Simulation summary

* an O vacancy with added S near the interface of amorphous SiO2 on amorphous InGaZnO4, 1.3 Å into the amorphous InGaZnO4 from interface 1: HSE06 (remark: one site in one model; one charge is only metastable; the glass itself may hold the carrier; the passivant doesn't stay bonded at the defect; includes a wider rearrangement of the stack; an unsure charge correction; its depth differs with its charge; this method missed its lab check) transition level above valence band of amorphous InGaZnO4 (+6/+5) 3.12 eV